Calculated properties

r²SCAN+U gives Li6Fe5O12 (C2) a formation enthalpy of -1.80 eV/atom.
r²SCAN gives monoclinic Mg2Cu2Si (C2/c) a free-carrier plasma frequency of 4.61 eV, a root mean square (RMS) electron velocity on the Fermi surface of 6.90 ×10⁵ m/s, a ρ_0λ product of 17.2 ×10⁻¹⁶ Ω m², a ħω_p,min of 4.35 eV, a plasma frequency along the direction where it is highest of 4.79 eV and a ρλ product along the best axis of 15.4 ×10⁻¹⁶ Ω m².
r²SCAN gives monoclinic Y2WCoSi2C (Cm) an imaginary part of the dielectric constant due to interband transitions at 3 eV of 14 and an imaginary part of the dielectric constant due to interband transitions at 5 eV of 8.4.
r²SCAN+rVV10 predicts that tetragonal CsTl(SH)2 (I4/m) has a volume of 23.4 Å^3/atom.
r²SCAN shifted to the HSE06 gap predicts that monoclinic CuAu2F8 (P21/c) has a long-wavelength index of refraction of 1.73, an optical permittivity ε_opt of 2.99, a refractive index n (λ = 589 nm) of 1.76, a double refraction at long wavelengths of 0.278, a double refraction for 589 nm light of 0.308 and an Abbe number (ν_d) of 28.
r²SCAN predicts that Rh6PtSn (C2/m) has a free-carrier plasma frequency of 3.51 eV, a root mean square (RMS) electron velocity on the Fermi surface of 2.22 ×10⁵ m/s, a ρ_0λ product of 10.1 ×10⁻¹⁶ Ω m², a ħω_p,min of 3.35 eV, a plasma frequency along the direction where it is highest of 3.67 eV and a ρλ product along the best axis of 9.45 ×10⁻¹⁶ Ω m².
r²SCAN+U gives triclinic Ca2Co3O8 (P-1) an elastic constant C44 of 34.2 GPa, an elastic constant C55 of 69.6 GPa, an elastic constant C66 of 73.0 GPa, an elastic constant C14 of -3.9 GPa, an elastic constant C15 of -4.6 GPa and an elastic constant C16 of -4.8 GPa.
r²SCAN predicts that tetragonal Sr2Y2Sn2S (I4/mmm) has a bulk modulus B_0 of 47 GPa.
r²SCAN predicts that monoclinic HfZr2Ni2Pd2P4 (Pm) has an imaginary part of the dielectric constant due to interband transitions at 3 eV of 14 and an imaginary part of the dielectric constant due to interband transitions at 5 eV of 8.7.
r²SCAN+rVV10 predicts that triclinic C7H11ClN2O2S (P-1) has a Cl quadrupolar coupling constant C_Q (absolute value) of 7.42 MHz and a highest ν_NQR(Cl) of 3.72 MHz.
r²SCAN predicts that Ti10Ga6N (P-31m) has a main component V_zz of the EFG tensor at Ga of 6.40 ×10²¹ V/m², an EFG asymmetry parameter η at the Ga site of 0.47, a Ga quadrupolar coupling constant C_Q (absolute value) of 26.5 MHz, a highest ν_NQR(Ga) of 13.7 MHz and a main component V_zz of the EFG tensor at N of -0.03 ×10²¹ V/m².
r²SCAN gives MgPd6Al8 (R-3) a Pd 4d projected DOS at the Fermi level (states/eV per Pd atom) of 0.11 and an Al 3p projected DOS at the Fermi level (states/eV per Al atom) of 0.26.
r²SCAN+rVV10 predicts that triclinic C8H18MnN16O6 (P-1) has a main component V_zz of the EFG tensor at Mn of 1.40 ×10²¹ V/m², an EFG asymmetry parameter η at the Mn site of 0.71, a Mn quadrupolar coupling constant C_Q (absolute value) of 11.2 MHz and a highest ν_NQR(Mn) of 3.10 MHz.
r²SCAN gives tetragonal W2Ru5AlB2 (P4/mbm) a computed band gap of 0.00 eV.
HSE06 gives orthorhombic LiCuP3O9 (P212121) a computed band gap of 4.52 eV.
r²SCAN+rVV10 gives PdSnS3 (C2/m) a formation enthalpy of -0.41 eV/atom.
r²SCAN gives walstromite (BaCa2Si3O9) an elastic constant C44 of 33.7 GPa, an elastic constant C55 of 40.4 GPa, an elastic constant C66 of 48.7 GPa, an elastic constant C14 of 3.1 GPa, an elastic constant C15 of 2.6 GPa and an elastic constant C16 of -4.9 GPa.
r²SCAN+rVV10 gives monoclinic C11H17NO (C2) a m*_h,b of 8.5 m_e, a hole eff. mass (14° from bc-plane normal) of 11 m_e and a hole effective mass at 14 degrees from the crystallographic c direction of 23 m_e.
HSE06 gives Fr2TlPdF6 (Fm-3m) a max. abs. magnetic moment per Pd atom (within atomic spheres) of 0.62 μ_B and a max. abs. magnetic moment per F atom (within atomic spheres) of 0.11 μ_B.
r²SCAN gives tetragonal BaCu4Al2 (I4/mcm) a real part of the dielectric constant at a wavelength of 633 nm of -3.6 and an ε_2 at 633 nm of 11.
r²SCAN gives cubic PdIr5S8 (F-43m) an imaginary part of the dielectric constant due to interband transitions at 0.5 eV of 75, an imaginary part of the dielectric constant due to interband transitions at 0.75 eV of 33, an imaginary part of the dielectric constant due to interband transitions at 1 eV of 11, an imaginary part of the dielectric constant due to interband transitions at 1.25 eV of 5.9, an imaginary part of the dielectric constant due to interband transitions at 1.5 eV of 4.8 and an imaginary part of the dielectric constant due to interband transitions at 2 eV of 8.5.
r²SCAN gives Nb2Rh4Zn3 (C2/m) a colour parameter L* of 79, an a* (CIELAB colour) of 1, a CIELAB yellow-blue coordinate b* of 0.00 and a colour coordinate C* (CIELAB) of 1.
r²SCAN predicts that hexagonal YCo3Sn2 (P6/mmm) has a ratio of absorption cross-section to particle volume for a small sphere suspended in water at wavelengths of 400 to 700 nm of 17 μm²/μm³ and a ratio of absorption cross-section to particle volume for a small sphere suspended in water at wavelengths of 700 to 1350 nm of 5.9 μm²/μm³.
r²SCAN predicts that orthorhombic C2HN3 (Cmc21) has a ΔE_hull of 336 meV atom⁻¹, a cohesive energy per atom of 5.07 eV/atom and a density of 3.22 g/cc.
r²SCAN+U predicts that triclinic Cr5O2(PO4)2 (P-1) has an electron DOS effective mass of 9.7 m_e, a N_C (300 K) of 7.6e+20 cm⁻³, an energy offset of the next same-spin conduction band of 0.23 eV, a valence-band hole effective mass of 30 m_e, a density of states effective mass of holes of 18 m_e and a valence-band effective DOS at 300 K of 1.8e+21 cm⁻³.
r²SCAN+rVV10 gives GdUH2I4 (P-6m2) an electron DOS effective mass of 1.1 m_e, a N_C (300 K) of 3e+19 cm⁻³, an energy offset of the next same-spin conduction band of 0.07 eV, an energy separation to the opposite-spin conduction band minimum of 0.14 eV, a valence-band hole effective mass of 9.1 m_e and a density of states effective mass of holes of 4.9 m_e.
r²SCAN predicts that orthorhombic MnCo (Pmm2) has an average Bader volume of Mn of 11.9 Å3 and an average Bader volume of Co of 12.9 Å3.
r²SCAN+rVV10 gives orthorhombic Y3SiTe2 (Immm) a closest Y–Si contact distance of 2.85 Å and a closest Y–Te contact distance of 3.03 Å.
r²SCAN predicts that rhombohedral CaZn9In2 (R-3m) has a free-carrier plasma frequency of 5.91 eV, a root mean square (RMS) electron velocity on the Fermi surface of 8.26 ×10⁵ m/s, a ρ_0λ product of 12.7 ×10⁻¹⁶ Ω m², a ħω_p,min of 5.45 eV, a plasma frequency along the direction where it is highest of 6.12 eV and a ρλ product along the best axis of 11.9 ×10⁻¹⁶ Ω m².
r²SCAN+U+rVV10 gives monoclinic CsMgVBr6 (C2) a volume of 35.2 Å^3/atom.
r²SCAN gives hexagonal Sc3Mg3Pd2Pt (P-62m) a resistivity × MFP, worst axis of 29.3 ×10⁻¹⁶ Ω m².
r²SCAN predicts that orthorhombic Ca4Ga3Al (Pmm2) has a real part of the dielectric constant at a wavelength of 633 nm of -6.1 and an ε_2 at 633 nm of 15.